Calculated properties

hybrid DFT (HSE06) run on CaPb(110) surface (space group P4/mmm), 12.6 Å thick finished: computed band gap = 0.00 eV
hybrid DFT (HSE06) run on BiCa2LaO6(11-20) surface (space group R-3), 12.0 Å thick finished: computed lowest direct bandgap = 3.321 eV
DFT (PBEsol) run on Zr3N (space group R-3c) finished: C33 = 234.8 GPa, C44 = 75.00 GPa, Poisson's ratio (Voigt–Reuss–Hill average) = 0.290, longitudinal wave speed cL in a polycrystal = 5.887 km s⁻¹, speed of sound (shear waves, polycrystal) = 3.200 km s⁻¹, ΘD (elastic) = 408.1 K
SCAN+rVV10 run on Br3K2Tl(001) surface (space group Immm), 13.9 Å thick finished: E_vac − E_CBM = 1.42 eV
hybrid DFT (HSE06) run on CuGaMn(11-20) surface (space group P-6m2), 10.2 Å thick finished: computed band gap = 0.00 eV
DFT (PBEsol) run on IrSc2 (space group Fd-3m), Ru_Ir center, 1/8 substitution finished: substitution energy E_sub = 1.09 eV
DFT (PBEsol) run on Cd3SSe3Sn (space group Fmm2) finished: volume = 22.6 Å³ per atom
hybrid DFT (HSE06) run on Al3Ir2La (space group Cmcm), Ir_Al× center (5-fold site), 24-atom supercell finished: electronic DOS in a window of about ±0.4 eV centered on the Fermi energy = 0.395 states/eV per atom
DFT (PBEsol) run on MgCdSSe (space group Pm), neutral Cd vacancy (next to 1 S and 3 Se), 32-atom cell finished: computed width of the largest electronic gap close to EF = 1.271 eV, computed HOMO-LUMO energy gap ΔEHL = 1.271 eV
DFT (r2SCAN) run on SnGe2 (space group I-4m2), (100) surface, 4.2 Å film, hydrogen-capped finished: E_vac − E_CBM = 3.59 eV
DFT (PBEsol) run on Nb2Ru5Ta(100) surface (space group Pbam), 5.4 Å thick finished: surface formation energy = 3.04 J/m^2
hybrid DFT (HSE06) run on Ge2Ni2PdW (space group P4mm) finished: electronic DOS in a window of about ±0.4 eV centered on the Fermi energy = 0.474 states/eV per atom
r2SCAN+rVV10 run on BiMgRb (space group P4/nmm), Se_Bi center, 1/8 substitution (remark: doubtful: it includes the strain energy of another functional's geometry) finished: substitution energy E_sub = -0.55 eV
DFT (r2SCAN) run on MgZrRuRh (space group F-43m), (110) surface, 6.7 Å film finished: work function Φ = 4.32 eV
DFT (PBEsol) run on La2ScGe2 (space group P4/mbm), neutral La interstitial, 30-atom cell finished: electronic DOS in a window of about ±0.4 eV centered on the Fermi energy = 0.904 states/eV per atom
HSE12 run on BaBi2Li4(10-10) surface (space group R-3m), 7.0 Å thick (remark: doubtful: the cells may differ in a second way, such as a distortion that only some of them made, so their differences needn't come from the stated change) finished: computed band gap = 0.38 eV
r2SCAN+rVV10 run on Sr4IrO6 (space group R-3c), Ag substituting for Ir, 1 in 4 (remark: doubtful: it includes the strain energy of another functional's geometry) finished: substitution energy E_sub = 2.50 eV
BLYP run on RbCrF6 (space group R-3), (11-20) surface, 7.5 Å film finished: largest atomic spin magnetic moment = 0.914 μB
hybrid DFT (HSE06) run on CaIn2Pd4(100) surface (space group I4/mcm), 7.9 Å thick finished: work function Φ = 4.23 eV
DD-PBE0 run on S2Si (space group P2_1/c), vanadium-for-silicon substitution, 1/12 substitution finished: computed width of the largest electronic gap close to EF = 2.919 eV, computed HOMO-LUMO energy gap ΔEHL = 2.919 eV, net spin magnetisation per cell = 1 μB, largest atomic spin magnetic moment = 1.013 μB
DFT (PBEsol) run on TiGeO4 (space group C2/m), (100) surface, 9.3 Å film finished: E_vac − E_CBM = 4.15 eV
hybrid DFT (HSE06) run on Se3TaTeW (space group P3m1), Sb_Ta center (next to 3 Se and 3 Te), 1/8 substitution (remark: doubtful: the cells may differ in a second way, such as a distortion that only some of them made, so their differences needn't come from the stated change) finished: electronic DOS in a window of about ±0.4 eV centered on the Fermi energy = 0.238 states/eV per atom
hybrid DFT (HSE06) run on CdI4V, neutral vanadium on the iodine site (next to 1 Cd and 2 V) in a sheet, 36-atom supercell (remark: doubtful) finished: ionisation energy = 5.43 eV
DFT (PBEsol) run on CoHfScZn (space group P4mm), Zr_Hf center, doped with 25% zirconium (remark: doubtful) finished: net spin magnetisation per cell = 1.224 μB, largest atomic spin magnetic moment = 0.396 μB